First-principles data

1. Ag$_6$HgS$_7$ [R3, rhombohedral]: r²SCAN atomic volume 22.2 Å3/atom
2. Y$_2$NS [R$\bar{3}$m, rhombohedral]: r²SCAN density 5.24 g/cc, energy above the convex hull of competing phases 9 meV/atom, cohesive energy per atom 6.10 eV/atom, total DOS at the Fermi energy 0.31 per eV per atom